Computed values

A neutral interstitial C atom (C_i) in Mo4Ti3ZrSi8 [C2] (32-atom cell, from the pure elements) was studied in DFT (PBE) (remark: doubtful: it includes the strain energy of another functional's geometry), where its formation energy equals 1.19 eV.

Within rSCAN, a neutral Nb vacancy in NbMoGe4 [Pmc21] (24-atom cell, from the pure elements) (remark: doubtful: it includes the strain energy of another functional's geometry) is found to have a formation energy of 3.28 eV.

Within PET-OMat-S (machine-learned potential), a neutral N vacancy (VN) (site 3 of 4) in InAl5N6 [P2/m] (24-atom cell, from the pure elements) is found to have a formation energy of 3.29 eV.

A neutral Ag vacancy (VAg) (next to 9 Ag and 3 In) in InAg3 [P-3m1] (36-atom cell, Ag-rich) was studied in PET-OMat-S (machine-learned potential), where its formation energy equals 0.65 eV.

Within DFT (PBE), a neutral Si interstitial in orthorhombic PtSi [Pnma] (32-atom cell, Pt-rich) is found to have a formation energy of 6.02 eV.

A neutral C vacancy (VC) (site 8 of 8) in SnSi7C8 [Cm] (32-atom cell, from the pure elements) was studied in DFT-LDA (remark: doubtful: it includes the strain energy of another functional's geometry), where its formation energy equals 2.42 eV.

A neutral Si vacancy (VSi) (next to 4 Ge, 1 Si and 5 W) in W3Ge2Si4 [I4/mmm] (36-atom cell, from the pure elements) was studied in PET-OMat-S (machine-learned potential), where its formation energy equals 1.43 eV.

A neutral N vacancy (VN) in zinc-blende GaN [F-43m] (32-atom cell, Ga-rich) was studied in DFT (PBEsol) (remark: doubtful), where its formation energy equals 2.73 eV.